DFT results

| compound | symmetry | case | functional | remark | result |
|---|---|---|---|---|---|
| YbRu2Ge2 | I4/mmm | - | DFT-r2SCAN | - | DOS within ~0.4 eV of E$_{F}$ 3.004 states/eV per atom |
| Nb$_{2}$PtGa$_{3}$ | P6$_{3}$/mmc, No. 194 | neutral $\mathrm{V_{Nb}}$, 36-atom cell | MS0 | - | DOS within ~0.4 eV of E$_{F}$ 0.415 states/eV per atom |
| MoIr$_{3}$Co$_{2}$ | P$\bar{1}$, No. 2 | - | DFT-r2SCAN | - | DOS within ~0.4 eV of E$_{F}$ 0.911 states/eV per atom; spin polarization P close to the Fermi level -34.39 %; maximum site-projected spin moment 1.685 μ_B |
| SrTiIr | P4/nmm, No. 129 | substitutional vanadium on the Ti site, 1 in 8 | DFT (LDA) | - | DOS within ~0.4 eV of E$_{F}$ 0.933 states/eV per atom |
| Pt16GaCu15 | R-3m | - | r2SCAN-L | - | DOS within ~0.4 eV of E$_{F}$ 0.495 states/eV per atom |
| Y$_{2}$FeCo$_{3}$Si$_{4}$ | P$\bar{4}$m2, No. 115 | $\mathrm{Rh_{Co}}$ (site 2 of 3), 1 in 12 | r2SCAN-L | - | DOS within ~0.4 eV of E$_{F}$ 0.555 states/eV per atom |
| Mg3Y3PdGa2 | P31m | neutral Y interstitial, 27-atom cell | DFT-r2SCAN | doubtful: a label or description may not fit the structure that was computed | DOS within ~0.4 eV of E$_{F}$ 0.501 states/eV per atom |
| Co4FeNi3 | P-6m2 | - | WC | - | DOS within ~0.4 eV of E$_{F}$ 0.960 states/eV per atom; spin polarization P close to the Fermi level -57.40 %; maximum site-projected spin moment 2.530 μ_B |
| ordered Mg$_{0.75}$Zn$_{0.25}$Ga | P$\bar{1}$, No. 2 | neutral $\mathrm{Ga_{Zn}}$, 32-atom cell | DFT-PBEsol | - | DOS within ~0.4 eV of E$_{F}$ 0.369 states/eV per atom |
| La2Co3NiSi4 | P-4m2 | - | HSE03 | - | DOS within ~0.4 eV of E$_{F}$ 0.436 states/eV per atom; spin polarization P close to the Fermi level 9.01 %; maximum site-projected spin moment 1.620 μ_B |
| Ru$_{2}$Ni$_{3}$PtAl$_{6}$ | P4/mmm, No. 123 | $\mathrm{Fe_{Ru}}$, 1 in 8 | DFT-PBEsol | - | DOS within ~0.4 eV of E$_{F}$ 0.427 states/eV per atom |
| Y4SnPTe2 | P2/m | neutral Y-on-Sn antisite, 32-atom cell | DFT-HSE06 | - | DOS within ~0.4 eV of E$_{F}$ 0.342 states/eV per atom |
| LaCu$_{2}$Al$_{3}$ | P6/mmm, No. 191 | $\mathrm{Co_{Cu}}$, 1 in 18 | DFT-HSE06 | - | DOS within ~0.4 eV of E$_{F}$ 0.260 states/eV per atom |
| NaTi$_{5}$Se$_{8}$ | C2/m, No. 12 | neutral $\mathrm{V_{Se}}$ (site 4 of 4), 28-atom cell | r2SCAN-L | - | DOS within ~0.4 eV of E$_{F}$ 0.759 states/eV per atom |
| Ti$_{5}$NbAl$_{6}$ | Immm, No. 71 | - | DFT-HSE06 | - | DOS within ~0.4 eV of E$_{F}$ 0.522 states/eV per atom |
| MoP (molybdenum phosphide) | P3m1, No. 156 | $\mathrm{Re_{Mo}}$, 1 in 18 | OFR2 | - | DOS within ~0.4 eV of E$_{F}$ 0.396 states/eV per atom |